Within r²SCAN+rVV10, zinc aluminum telluride (Zn2AlTe4) in P-42m, tetragonal is found to have a ρλ along the worst axis of 29.1 ×10⁻¹⁶ Ω m². Within r²SCAN+rVV10, the Ba-Sr-Pd compound Ba2SrPd in Immm, orthorhombic is found to have a bandwidth of hyperbolic dispersion of 0.00 eV and a mean imaginary part of the interband dielectric function from 800 to 2500 nm of 27. Ba3AgTe2O9 in P-3m1, trigonal was studied in r2SCAN, where its real relative permittivity (n² − k²) at 633 nm equals 4.6 and its absorptive part ε_2 of the complex permittivity for 633 nm light equals 2.4. Li4PdSbO6 in C2, monoclinic was studied in r²SCAN shifted to the HSE06 gap, where its long-wavelength refractive index equals 2.08, its clamped-ion dielectric permittivity ε(∞) equals 4.32, its refractive index at 589 nm equals 2.25, its Δn(λ → ∞) equals 0.162, its refractive-index anisotropy at 589 nm equals 0.245 and its direct absorption onset at α = 1 μm⁻¹ equals 2.16 eV.